Simulation summary

Q: What does r2SCAN meta-GGA give for La2Si3SnZr3 (P21, no. 4)?
A: The modulus of rigidity is 58 GPa and the modulus of elasticity is 144 GPa.

Q: What does r2SCAN+rVV10 give for Te4TiTl4 (P21/c, no. 14)?
A: The modulus of rigidity is 8 GPa and the modulus of elasticity is 21 GPa.